Computed values

The (331) face of G-phase Zr6Pd16Si7 was studied in r2SCAN, where its surface energy γ equals 1.80 J m⁻². The (101) face of tetragonal TiNi4As2 in No. 136 was studied in r2SCAN, where its surface energy γ equals 1.40 J m⁻². The (010) face of monoclinic Rb4AsBr3 in No. 4 was studied in r2SCAN+rVV10 (remark: may be polar), where its surface energy γ equals 0.21 J m⁻². Within r2SCAN, the (11-20) face of rhombohedral YAg4Sn3Te8 in No. 166 is found to have a surface energy γ of 0.32 J m⁻². The (10-10) face of hexagonal YNi2Zn3 in No. 191 (ISPIN = 1) was studied in PBEsol, where its surface energy γ equals 1.53 J m⁻². The (0001) face of rhombohedral Sc3Hg2C2 in No. 166 was studied in r2SCAN, where its surface energy γ equals 0.52 J m⁻². The (11-20) face of trigonal Ir4Cu2Ga9 in No. 157 was studied in r2SCAN, where its surface energy γ equals 1.21 J m⁻². The (10-2) surface of Pt2ZnAl in P21 was studied in r2SCAN+rVV10, where its surface energy γ equals 1.79 J m⁻². Within r2SCAN+U+rVV10, the (10-1) face of monoclinic NiV2O6 in No. 12 is found to have a surface energy γ of 0.81 J m⁻². Within r2SCAN, the (011) face of orthorhombic Zr2Ti19Al39 in No. 25 is found to have a surface energy γ of 1.93 J m⁻². The (0001) face of trigonal Zr19O4N17 in No. 156 was studied in PBEsol, where its surface energy γ equals 0.05 J m⁻². Within r2SCAN, the (10-1) face of two-layer pseudowollastonite (CaSiO3) in No. 15 is found to have a surface energy γ of 0.78 J m⁻².